DFT results

free-standing (110)-cut membrane of rutile-structured SnO2 (P42/mnm) comprising 6 cationic layers, p(2×1), clean surfaces, 1 Ge on Sn sites per 43 Å², dopants in the top cation layer by r²SCAN on r²SCAN+rVV10 geometries (remark: not checked against measurements) → solution energy (taking up rutile GeO2 and giving off rutile SnO2) 0.371 eV per Ge, dopant-induced shift in the vacuum-level step ΔE_vac (dopant side minus far side) 0.22 eV